Simulation summary

Within r2SCAN on r2SCAN+rVV10 geometries, a surface Mo atom (bonded to H and 10 Mo; level with the adsorbate-free surface's top heavy atom; one of 2 alike) beside the adsorbed product of the step SiH4 → SiH3* + H* on clean Mo(110) (adsorbate coverage of 0.89 per nm²) (remark: the product may have lower forms) is found to have an initial-state Bader charge of Mo (no core hole) of 0.07 e and a Q_Bader of Mo (final state, incl. core-hole charge) of -0.36 e.